Computed values

We ran PBEsol on VFeBa<sub>2</sub>O<sub>6</sub> (space group No. 25) (-3% (100) biaxial strain) and found that its DOS near E<sub>F</sub> (about ±0.2 eV) is 0.267 states/eV per atom, its spin polarization near E<sub>F</sub> is -30.03 %, its maximum local spin moment is 2.828 μB and its average in-plane stress (σ<sub>xx</sub> + σ<sub>yy</sub>)/2 (tensile > 0) is -5.061 GPa.
When VNaO<sub>2</sub> (space group No. 12) ((100) plane strained biaxially by +2.4%, remaining dimensions unchanged) is calculated with PBEsol, the calculated energy band gap is 0.00 eV.
We ran PBE on AlSc<sub>2</sub>YN<sub>4</sub> (space group No. 119) and found that its average electron effective mass is 0.24 m0.
When TlInV2O6 (space group R3) is calculated with PET-OMat-S (machine-learned potential), the atomic volume is 25.4 Å3/atom.